hybrid DFT (HSE06) gives C_O defect near the interface between amorphous Al₂O₃ and the amorphous InGaZn₄O₇ beneath it (1.9 Å into the a-InGaZn₄O₇ from interface 1) (remark: one site in one model; shallow levels aren't counted; includes a wider rearrangement of the stack) a stable charge with the Fermi level at the VBM of amorphous InGaZn4O7 of 6 e and a stable charge with the Fermi level at the CBM of amorphous InGaZn4O7 of -2 e.

TASK gives N_O with added H near the a-HfO₂/a-InGaZn₄O₇ interface (0.5 Å into the a-InGaZn₄O₇ from interface 1) (remark: one site in one model; shallow levels aren't counted; the passivant doesn't stay bonded at the defect; a nearby site is lower; a lower state of another sort isn't counted; includes a wider rearrangement of the stack; a more oxidized form may be more stable; its depth differs with its charge) a stable charge with the Fermi level at the VBM of amorphous InGaZn4O7 of 6 e.